Computed values

According to Meep, on r²SCAN, orthorhombic Pr3Ni4Si4 (Immm) has a contrast of the mask's dense lines of 94.7 % and a mask's difference in best focus between two pitches of 6.6 nm.

At the Meep, on r²SCAN level, orthorhombic Co5Al3 (Cmmm) shows a contrast of the mask's dense lines of 97.1 % and a mask's difference in best focus between two pitches of 5.9 nm.

At the Meep, on r²SCAN level, hexagonal WRe3 (P-6m2) shows a contrast of the mask's dense lines of 90.9 % and a mask's difference in best focus between two pitches of 10.2 nm.

According to Meep, on r²SCAN, Mg5Ru (C2/m) has a contrast of the mask's dense lines of 94.4 % and a mask's difference in best focus between two pitches of 18.9 nm.

According to Meep, on r²SCAN, cubic Ti2WTc (Fm-3m) has a contrast of the mask's dense lines of 91.2 % and a mask's difference in best focus between two pitches of 13.4 nm.

At the Meep, on r²SCAN level, cubic MnRu (Pm-3m) shows a contrast of the mask's dense lines of 91.8 % and a mask's difference in best focus between two pitches of 14.6 nm.

At the Meep, on r²SCAN level, cubic ZrTiW4 (F-43m) shows a contrast of the mask's dense lines of 91.8 % and a mask's difference in best focus between two pitches of 10.8 nm.

According to Meep, on r²SCAN, LuHfN2 (R-3m) has a contrast of the mask's dense lines of 99.9 % and a mask's difference in best focus between two pitches of 12.5 nm.

According to Meep, on r²SCAN, hexagonal GdIrIn (P-62m) has a contrast of the mask's dense lines of 94.7 % and a mask's difference in best focus between two pitches of 8.7 nm.

At the Meep, on r²SCAN level, TaWMo (Fmm2) shows a contrast of the mask's dense lines of 90.2 % and a mask's difference in best focus between two pitches of 10.6 nm.

According to Meep, on r²SCAN, triclinic BiPd2O4 (P-1) has a contrast of the mask's dense lines of 95.9 % and a mask's difference in best focus between two pitches of 6.9 nm.

According to Meep, on r²SCAN, tetragonal MgZr2Cd (P4mm) has a contrast of the mask's dense lines of 93.2 % and a mask's difference in best focus between two pitches of 15.1 nm.

At the Meep, on r²SCAN level, rhombohedral Mn5Al8 shows a contrast of the mask's dense lines of 91.1 % and a mask's difference in best focus between two pitches of 13.3 nm.

At the Meep, on r²SCAN level, Th4ZnGa3 (Imm2) shows a contrast of the mask's dense lines of 94.2 % and a mask's difference in best focus between two pitches of 7.5 nm.

At the Meep, on r²SCAN level, Heusler Pd2MnSn shows a contrast of the mask's dense lines of 96.7 % and a mask's difference in best focus between two pitches of 6.4 nm.

According to Meep, on r²SCAN, LiAg6Cd (P4/mmm) has a contrast of the mask's dense lines of 95.6 % and a mask's difference in best focus between two pitches of 14.9 nm.

At the Meep, on r²SCAN level, rhombohedral Li3ScIn4 (R-3m) shows a contrast of the mask's dense lines of 93.7 % and a mask's difference in best focus between two pitches of 18.2 nm.

At the Meep, on r²SCAN level, cubic Gd2RhIr (Fm-3m) shows a contrast of the mask's dense lines of 93.7 % and a mask's difference in best focus between two pitches of 7.6 nm.

According to Meep, on r²SCAN, orthorhombic Pr3AsSe2 (Immm) has a contrast of the mask's dense lines of 96.1 % and a mask's difference in best focus between two pitches of 5.8 nm.

At the Meep, on r²SCAN level, trigonal YHf2Ru3 (P-3m1) shows a contrast of the mask's dense lines of 94.4 % and a mask's difference in best focus between two pitches of 6.5 nm.

At the Meep, on r²SCAN with the gap of HSE06 level, InMoO4 (Cmmm) shows a contrast of the mask's dense lines of 100 % and a mask's difference in best focus between two pitches of 8.6 nm.

At the Meep, on r²SCAN level, tetragonal Fe2Co3 (I4/mmm) shows a contrast of the mask's dense lines of 94.7 % and a mask's difference in best focus between two pitches of 12.4 nm.

At the Meep, on r²SCAN level, rhombohedral CaGdO2 (R-3m) shows a contrast of the mask's dense lines of 99.9 % and a mask's difference in best focus between two pitches of 15.3 nm.

At the Meep, on r²SCAN level, tetragonal V3S (P42/nbc) shows a contrast of the mask's dense lines of 93.7 % and a mask's difference in best focus between two pitches of 12.3 nm.